LDA run on solid hydrogen peroxide (HO) finished: frequency of the lowest Γ-point optical mode (negative values denote imaginary frequencies) = 128.0 cm⁻¹
GGA-PBEsol run on GaAl₄As₃Bi₂ (space group R3m) finished: frequency of the lowest Γ-point optical mode (negative values denote imaginary frequencies) = 26.16 cm⁻¹, directionally averaged lattice thermal conductivity κL at room temperature = 11.48 W m-1 K-1, in-plane (⊥ c) lattice thermal conductivity at room temperature = 14.41 W m-1 K-1, directionally averaged lattice thermal conductivity at room temperature without isotope scattering = 11.49 W m-1 K-1
PET-OMAD-S (machine-learned potential) run on YPd₃P (space group I4mm) finished: frequency of the lowest Γ-point optical mode (negative values denote imaginary frequencies) = 103.0 cm⁻¹
optPBE-vdW run on PdAl₂ (space group Fm-3m), (001) in-plane biaxial strain of +3.6% finished: DOS within ~0.2 eV of EF = 0.402 states/eV per atom, mean Fermi velocity ⟨vF⟩ = 10.12 10⁵ m/s, elastic strain energy = 17.17 meV per atom, mean in-plane stress σ∥ (positive = tensile) = 4.205 GPa